First-principles data

crystal; space group; theory; remark; maximum PM-phase persistent d-shell moment [μ_B]; highest instantaneous on-site magnetic moment of the d electrons [μ_B]; quasi-particle mass in units of the bare band mass
Co3AuN; P-4m2; PBEsol+DMFT; not the ground state; 0.898; 1.617; 2.942